Computed values

*HCOO → *CO2 + *H over Mo(111) was studied in harmonic transition-state theory on RPBE//rev-vdW-DF2 (remark: the path may rise further; only an estimate, as no saddle converged), where its log10 of the forward rate constant in s⁻¹ (200 °C) equals 8.5, its log10 of the forward rate constant in s⁻¹ (300 °C) equals 9.2, its log10 of the forward rate constant in s⁻¹ (400 °C) equals 9.6 and its log10 of the backward rate constant in s⁻¹ (300 °C, per site at unit coverages) equals 4.8.
Within harmonic transition-state theory on rev-vdW-DF2, decomposition of adsorbed CCCCC to adsorbed CCCC and adsorbed atomic carbon on the Ru(0001) surface (remark: this method missed its lab check on barriers) is found to have a log10 of the forward rate constant in s⁻¹ (200 °C) of 2.1, a log10 of the forward rate constant in s⁻¹ (300 °C) of 4.0, a log10 of the forward rate constant in s⁻¹ (400 °C) of 5.4 and a log10 of the backward rate constant in s⁻¹ (300 °C, per site at unit coverages) of 2.1.
Within harmonic transition-state theory on RPBE//rev-vdW-DF2, C2H5(a) → CH3(a) + CH2(a) on the rhodium (111) surface is found to have a log10 of the forward rate constant in s⁻¹ (200 °C) of 1.0, a log10 of the forward rate constant in s⁻¹ (300 °C) of 3.1, a log10 of the forward rate constant in s⁻¹ (400 °C) of 4.5 and a log10 of the backward rate constant in s⁻¹ (300 °C, per site at unit coverages) of 5.7.
the IrCl(a) → Ir(a) + Cl(a) dissociation step on the Ir(111) facet was studied in harmonic transition-state theory on RPBE//rev-vdW-DF2, where its log10 of the forward rate constant in s⁻¹ (200 °C) equals -2.5, its log10 of the forward rate constant in s⁻¹ (300 °C) equals 0.1, its log10 of the forward rate constant in s⁻¹ (400 °C) equals 2.0 and its log10 of the backward rate constant in s⁻¹ (300 °C, per site at unit coverages) equals 11.5.